| Crystal | Space group | System | Theory | Remark | Result |
|---|---|---|---|---|---|
| clean (-111)-oriented monoclinic HfO2 surface | - | Si atom (in Cl3Si; bonded to 3 Cl, and to O of the surface) of the adsorbed product of the step SiCl4 → SiCl3* + Cl*, adsorbed at an areal density of 0.76/nm² | HSE06 ΔSCF on r2SCAN+rVV10 geometries | not checked against measurements; the product may have lower forms | Si 2p3/2 chemical shift referenced to the silicon atom bonded to 4 Cl in the free SiCl4 molecule -1.37 eV |
| β-silicon nitride | No. 176 | H_i-O_N complex, 3-coordinate N site, mean N–Si bond length 1.74 Å, spin-only moments 0 μB (charge -2) and 1 μB (charge -3), charge -2 in a higher-lying local minimum | HSE06 + one-dimensional multiphonon theory | it has rearranged away from the named sites; one charge is never the lowest (negative U); the pair isn't bound at some charges; the repulsion is overstated; such values missed their lab check badly, and real capture can be far faster | direct NMP electron capture cross section, 300 K, charge state -2 4.3e-24 cm²; direct NMP electron capture cross section, 450 K, charge state -2 1.7e-22 cm²; nonradiative electron capture coefficient at room temperature, direct multiphonon emission, for a center initially in charge state -2 5.9e-17 cm³/s; thermal activation energy of σ_n near 300 K, electron capture at q = -2 0.26 eV |
| H2O* dissociating to OH* + H* on Ir(111) at 2.5 Me-amd/nm² | - | 1.61 nm² cell, Me-amd: N,N'-dimethylacetamidinate | r2SCAN+rVV10//rev-vdW-DF2 | the same calculation in rev-vdW-DF2 missed its lab check on clean surfaces' barriers | energy barrier for the surface reaction from the adsorbed initial state 0.77 eV; activation barrier for the back reaction starting from separately adsorbed products 0.65 eV; TS energy vs. gas-phase reactant 0.15 eV |
| homogeneous gas reaction HfI4 + GeH2 → Hf(GeH2I)I3 (bond insertion) | - | - | PBE0-D3(BJ)//ωB97X-D3(BJ) | the same calculation in ωB97M-V missed its lab check on transition metals' reaction enthalpies; the bond is only partly broken in the product | reaction enthalpy ΔH_r (298 K) -131.8 kJ/mol |